{"formula": "Y₂NBr₃", "sg": "No. 72", "xc": "DFT-PBEsol", "calculated band gap [eV]": 2.73}
{"formula": "Rb₂HgF₄", "sg": "No. 139", "case": "fixed Cs₂HgF₄ cell", "xc": "DFT-PBEsol", "calculated band gap [eV]": 1.77}
{"formula": "Cr₃MnSe₄", "sg": "No. 10", "xc": "DFT-PBE", "density of states within about 0.2 eV of the Fermi level [states/eV per atom]": 0.748, "spin polarisation near the Fermi level [%]": -17.17, "largest spin moment on one atom [μB]": 3.593}
{"formula": "Mn₃PtCo₂Sb₃", "sg": "No. 156", "xc": "DFT-PBEsol", "energy of formation [eV per atom]": -0.15}